compound  method  remark  k$_{edge}$ per path for hopping along the step foot (T = 25 °C) [s⁻¹]  k$_{edge}$ per path for hopping along the step foot (T = 100 °C) [s⁻¹]  k$_{edge}$ per path for hopping along the step foot (T = 250 °C) [s⁻¹]  k$_{edge}$ per path for hopping along the step foot (T = 400 °C) [s⁻¹]
single Ru adatom at a B step (with a triangular microfacet) of Ru(0001), with Ti in every third edge site  transition-state theory on RPBE with PBEsol's prefactor  the same calculation in r2SCAN+rVV10 missed its lab check on barriers; the adatom is metastable, as it's lower once it enters or rearranges the surface; functionals disagree on its spin; the added element's arrangement is assumed  8300  380000  3e+07  3.3e+08
single Cu adatom at an In-substituted A-type step of Cu(111), with every second edge atom replaced by In  transition-state theory on RPBE with r2SCAN+rVV10's prefactor  the same calculation in r2SCAN+rVV10 missed its lab check on barriers; the adatom is metastable, as it's lower once it enters or rearranges the surface; the added element's arrangement is assumed  1.2e+08  9.5e+08  9.8e+09  3.6e+10